Crystal	Symmetry	Theory	Result
Cs3HIBr	P21/m	r²SCAN+rVV10	electrons per atom (filled shells, Cs 5p) 6.0; band centre from the valence band top (filled shells, Cs 5p) -8.39 eV; electrons per atom (filled shells, H 1s) 1.7; band centre from the valence band top (filled shells, H 1s) -0.15 eV; electrons per atom (filled shells, I 5p) 5.7; band centre from the valence band top (filled shells, I 5p) -1.93 eV
ScNbNi2Sn2	Pmn21	r²SCAN	electrons per atom (filled shells, Sc 3d) 1.9; band centre from the valence band top (filled shells, Sc 3d) -1.77 eV; electrons per atom (filled shells, Nb 4d) 4.3; band centre from the valence band top (filled shells, Nb 4d) -2.26 eV; electrons per atom (filled shells, Ni 3d) 8.8; band centre from the valence band top (filled shells, Ni 3d) -2.21 eV
Ti3GeC	Cmcm	r²SCAN	electrons per atom (filled shells, C 2p) 3.4; band centre from the Fermi level (filled shells, C 2p) -3.49 eV
LaBiRu2O7	Imma	r²SCAN	electrons per atom (filled shells, La 5d) 1.1; band centre from the Fermi level (filled shells, La 5d) -4.92 eV; electrons per atom (filled shells, La 4f) 0.3; band centre from the Fermi level (filled shells, La 4f) -3.67 eV; electrons per atom (filled shells, Bi 6s) 1.8; band centre from the Fermi level (filled shells, Bi 6s) -9.52 eV
Y2PdAu3Ga4	P-4m2	r²SCAN	electrons per atom (filled shells, Y 4d) 2.0; band centre from the Fermi level (filled shells, Y 4d) -2.45 eV; electrons per atom (filled shells, Pd 4d) 9.3; band centre from the Fermi level (filled shells, Pd 4d) -3.28 eV; electrons per atom (filled shells, Au 5d) 9.5; band centre from the Fermi level (filled shells, Au 5d) -5.51 eV
Cu12Zn3Ga	P4/mmm	r²SCAN	electrons per atom (filled shells, Ga 4p) 2.9; band centre from the Fermi level (filled shells, Ga 4p) -4.17 eV
Sc6Co5Pd	Cmmm	r²SCAN	electrons per atom (filled shells, Sc 3d) 2.0; band centre from the Fermi level (filled shells, Sc 3d) -1.76 eV; electrons per atom (filled shells, Co 3d) 7.9; band centre from the Fermi level (filled shells, Co 3d) -1.71 eV; electrons per atom (filled shells, Pd 4d) 9.2; band centre from the Fermi level (filled shells, Pd 4d) -3.80 eV
TiV2Sb	Ama2	r²SCAN	electrons per atom (filled shells, Ti 3d) 3.1; band centre from the Fermi level (filled shells, Ti 3d) -1.51 eV; electrons per atom (filled shells, V 3d) 4.1; band centre from the Fermi level (filled shells, V 3d) -1.36 eV; electrons per atom (filled shells, Sb 5s) 1.5; band centre from the Fermi level (filled shells, Sb 5s) -10.78 eV
ZrCo6Zn5	Cmmm	r²SCAN	electrons per atom (filled shells, Zr 4d) 3.6; band centre from the Fermi level (filled shells, Zr 4d) -2.44 eV; electrons per atom (filled shells, Co 3d) 8.0; band centre from the Fermi level (filled shells, Co 3d) -1.89 eV; electrons per atom (filled shells, Zn 3d) 9.9; band centre from the Fermi level (filled shells, Zn 3d) -7.18 eV
In11Te16	P-4m2	r²SCAN+rVV10	electrons per atom (filled shells, In 5s) 1.1; band centre from the Fermi level (filled shells, In 5s) -6.38 eV; electrons per atom (filled shells, In 5p) 1.8; electrons per atom (filled shells, Te 5s) 1.7; band centre from the Fermi level (filled shells, Te 5s) -11.42 eV; electrons per atom (filled shells, Te 5p) 4.3
Sr4TlSb3O	I4/mcm	r²SCAN+rVV10	electrons per atom (filled shells, Sb 5p) 4.3; band centre from the Fermi level (filled shells, Sb 5p) -2.62 eV; electrons per atom (filled shells, O 2p) 5.4; band centre from the Fermi level (filled shells, O 2p) -4.06 eV
Na2AcOsO6	P21/c	r²SCAN	electrons per atom (filled shells, O 2p) 4.8; band centre from the Fermi level (filled shells, O 2p) -3.43 eV
Ba2PdCl6	P21/c	r²SCAN+rVV10	electrons per atom (filled shells, Ba 5p) 6.0; band centre from the valence band top (filled shells, Ba 5p) -11.04 eV; electrons per atom (filled shells, Pd 4d) 8.8; band centre from the valence band top (filled shells, Pd 4d) -1.66 eV; electrons per atom (filled shells, Cl 3p) 5.6; band centre from the valence band top (filled shells, Cl 3p) -2.01 eV
LiTlNpCl6	P-31c	r²SCAN+U	electrons per atom (filled shells, Tl 6s) 2.0; band centre from the valence band top (filled shells, Tl 6s) -2.71 eV; electrons per atom (filled shells, Tl 6p) 0.6; electrons per atom (filled shells, Np 6d) 2.1; electrons per atom (filled shells, Np 5f) 3.8; band centre from the valence band top (filled shells, Np 5f) -0.91 eV
CuAu14Sb	Amm2	r²SCAN	electrons per atom (filled shells, Cu 3d) 9.8; band centre from the Fermi level (filled shells, Cu 3d) -2.44 eV; electrons per atom (filled shells, Au 5d) 9.8; band centre from the Fermi level (filled shells, Au 5d) -4.33 eV; electrons per atom (filled shells, Sb 5s) 1.8; band centre from the Fermi level (filled shells, Sb 5s) -9.56 eV
RbK3Ru2O8	P-3m1	r²SCAN	electrons per atom (filled shells, O 2p) 4.8; band centre from the valence band top (filled shells, O 2p) -3.73 eV